Within HSE06-D3(BJ)//r²SCAN+rVV10, the reaction [C7H5O2]* + Ru(EtCp)2 → EtCp* + [C7H5O2]Ru(EtCp) (Ru(EtCp)2 = bis(ethylcyclopentadienyl)ruthenium) at a full inhibitor layer of benzoic acid (bound by PhCOOH + OH* → C7H5O2* + H2O; 0.7 per nm²) on methylated amorphous SiO2 as a model for SiOCH, with 2.8 Si–CH3 nm⁻² and 1.4 OH nm⁻² (slab cell with a surface area of 1.45 nm²) (remark: not checked against measurements; a higher saddle may lie on the way; from a constrained structure, not a true saddle; one patch of a glass that a learned potential made; the slab may have a lower form) is found to have a ΔETS (vs. separated reactants) of 3.42 eV and an Ea from the adsorbed state of 4.34 eV.